First-principles data

Task: estimate the r2SCAN result for Pd$_2$LaCa$_3$ in Pmc2$_1$.
Answer: mean atoms-in-molecules (AIM) charge on Ca 1.22 e, mean atoms-in-molecules (AIM) charge on La 1.13 e and mean atoms-in-molecules (AIM) charge on Pd -2.39 e

Task: estimate the r²SCAN+rVV10 result for CdSr$_2$BaBr$_8$ in P2/m.
Answer: first-neighbor distance r(Cd–Br) 2.78 angstrom, first-neighbor distance r(Sr–Br) 3.04 angstrom and first-neighbor distance r(Ba–Br) 3.16 angstrom

Task: estimate the r2SCAN result for EuPtSi in P213.
Answer: elastic shear modulus 27.7 GPa, modulus of elasticity in tension 75.6 GPa, ν 0.36, ρ 9.42 g/cm³, bulk modulus of elasticity 92.9 GPa and Ranganathan–Ostoja-Starzewski anisotropy index 0.46

Q: What does r2SCAN give for IrNi$_2$Mo in Pnma?
A: The real part of the dielectric function at 633 nm is 11 and the optical dielectric constant (imaginary part, 633 nm) is 46.

Q: What does r2SCAN give for Ir$_2$TiMg$_3$ in Fd$\bar{3}$m?
A: The unscreened plasma energy of the conduction electrons is 2.47 eV, the lowest bulk plasmon energy is 12.22 eV, the total solar absorptance of an opaque surface is 46 %, the luminous transmittance of a 10 nm thick film is 16 % and the absorptive part ε$_2$ of the interband dielectric function averaged from 800 to 2500 nm is 27.

Q: What does r2SCAN give for Ag2MgZr2F14 in C2/m?
A: The electron effective mass m* is 4.80 m₀.

Task: estimate the r2SCAN result for ordered Cd$_{0.5}$Zn$_{0.5}$S in Cm.
Answer: elastic shear modulus 24.5 GPa, modulus of elasticity in tension 65.7 GPa, ν 0.34, ρ 4.51 g/cm³, bulk modulus of elasticity 68.5 GPa and Ranganathan–Ostoja-Starzewski anisotropy index 1.0

Task: estimate the r2SCAN result for InRh$_2$Ca in P4/mmm.
Answer: PDOS(E$_F$) of calcium 3d orbitals per eV per atom of Ca 0.096, PDOS(E$_F$) of rhodium 4d orbitals per eV per atom of Rh 0.52, PDOS(E$_F$) of indium 5s orbitals per eV per atom of In 0.020 and PDOS(E$_F$) of indium 5p orbitals per eV per atom of In 0.23

Task: estimate the r2SCAN result for IrNi$_2$ in P$\bar{3}$m1.
Answer: volume-normalized absorption cross section of a small nanosphere in water (400–700 nm) 11 μm²/μm³ and volume-normalized absorption cross section of a small nanosphere in water (700–1350 nm) 2.9 μm²/μm³

Q: What does r²SCAN+U give for Fe$_{13}$O$_{14}$ in R$\bar{3}$?
A: The theoretical E$_{CBM}$ − E$_{VBM}$ in the gapped spin channel is 1.47 eV.

Task: estimate the r2SCAN result for CaRu6As4 in P-6m2.
Answer: Im ε$_{inter}$ at ħω = 0.5 eV 62, Im ε$_{inter}$ at ħω = 0.75 eV 52, Im ε$_{inter}$ at ħω = 1 eV 38, Im ε$_{inter}$ at ħω = 1.25 eV 33, Im ε$_{inter}$ at ħω = 1.5 eV 26 and Im ε$_{inter}$ at ħω = 2 eV 20

Q: What does r2SCAN give for Hg$_2$GeO$_4$ in Fddd?
A: The m$_h$* (DOS) is 10 m₀, the effective density of states in the valence band at 300 K is 8e+20 cm^-3 and the energy separation between the two highest valence bands is 0.00 eV.

Task: estimate the r2SCAN result for PtPd$_4$Ti in C2/m.
Answer: first-neighbor distance r(Ti–Pd) 2.74 angstrom and first-neighbor distance r(Pd–Pt) 2.75 angstrom

Task: estimate the r2SCAN result for PtSi3P2 in P1.
Answer: elastic shear modulus 91.3 GPa, modulus of elasticity in tension 223 GPa, ν 0.22, ρ 5.51 g/cm³, bulk modulus of elasticity 133 GPa and Ranganathan–Ostoja-Starzewski anisotropy index 0.77

Task: estimate the r²SCAN+U result for CuTmB$_5$O$_{10}$ in Ibam.
Answer: EFG V$_{zz}$ (Cu) -18.3 ×10²¹ V/m², electric field gradient asymmetry η at the copper nucleus 0.13, magnitude of C$_Q$(Cu) 97.2 MHz and highest zero-field quadrupole resonance frequency of the Cu nuclei 48.7 MHz

Q: What does r²SCAN+rVV10 give for Tl$_2$MgC$_2$O$_6$ in R$\bar{3}$?
A: The electron mass m* in the basal (ab) plane is 0.49 m₀.